Simulation summary

Formula	Symmetry	Theory	Remark	Formation energy [eV/atom]	measured
Pb2 S6 Sc1 Ta1	Fm-3m	LDA	doubtful: it includes the strain energy of another functional's geometry	-0.97	-
Ge1 O8 Ti3	Cmmm	MACE-MPA-0 (machine-learned potential)	-	-2.82	-
Ga1 Ge1	P63/mmc	r2SCAN	-	0.24	-
Na2 O6 Ti1 W1	P4/mmm	LDA	doubtful: it includes the strain energy of another functional's geometry	-2.67	-
RbNaNiF4	I4mm	PBEsol	-	-2.22	-
Co7 Rh1	Amm2	SCAN	doubtful: it includes the strain energy of another functional's geometry	0.01	-
Cr1 Sb2 Zr1	P-3m1	PW91	not the ground state	-0.32	-
Ga2 H2 Sr1	P-3m1	PET-OMat-S (machine-learned potential)	-	-0.41	-
La1 N3 Sc2	P-3m1	r2SCAN	-	-1.80	-
NaCuH2O2	P-4m2	PBE	-	-0.86	-
Al3 As1 N1 Sb1	P3m1	PET-OMat-S (machine-learned potential)	-	-0.21	-
Cu1 Mg1 O2	P4mm	rev-vdW-DF2	-	-1.52	-
Hf1 O6 Pb2 Zr1	P4/mmm	revPBE	doubtful: it includes the strain energy of another functional's geometry	-2.42	-
Al1 Ta1	Pm-3m	LDA	-	0.09	Al1 Ta1 (phase not stated): formation enthalpy = -19.2 kcal/mol (298 K)
As1 In6 P4 Sb1	Cm	r2SCAN	doubtful: it includes the strain energy of another functional's geometry	-0.31	-
Hg1 Mn1 Te2	P-4m2	PET-OMat-S (machine-learned potential)	not the ground state	-0.14	-
Ag1 Cu1 Mg1	Imma	r2SCAN	doubtful: it includes the strain energy of another functional's geometry	-0.06	-
copper cobalt tin selenide	C2	LDA	doubtful: it includes the strain energy of another functional's geometry	-0.14	-
half-Heusler HfPtGe	F-43m	PBEsol	-	-0.99	-
antiperovskite Ti3AlN	-	r2SCAN	-	-1.05	-
NaAgO	F-43m	LAK	doubtful: it includes the strain energy of another functional's geometry	-0.76	-
Cd1 Hg1 S2	P-4m2	r2SCAN+D4	-	-0.53	-
Ag1 Fe1 P1	P-62m	PBE	-	0.35	-
Al4 N3 P1	P-43m	PET-OMAD-S (machine-learned potential)	-	-0.98	-